Simulation summary

Compound	Space group	Theory	Remark	c-axis κ_lat at 300 K [W/m-K]
lead metastannate	R3̄	r²SCAN	doubtful: two programs disagree under PBEsol	1.139